{"formula": "Ba2PdScO6", "sg": "Fm-3m", "xc": "r2SCAN meta-GGA", "Ba 5d PDOS at E_F (states/eV/Ba atom)": 0.078, "Pd 4d PDOS at E_F (states/eV/Pd atom)": 1.13, "Sc 3d PDOS at E_F (states/eV/Sc atom)": 0.028, "O 2p PDOS at E_F (states/eV/O atom)": 0.62}
{"formula": "ordered Ta0.5Nb2.5Mo2", "sg": "P4/mmm", "xc": "r2SCAN meta-GGA", "Ta 5d PDOS at E_F (states/eV/Ta atom)": 0.88, "Nb 4d PDOS at E_F (states/eV/Nb atom)": 0.56, "Mo 4d PDOS at E_F (states/eV/Mo atom)": 0.63}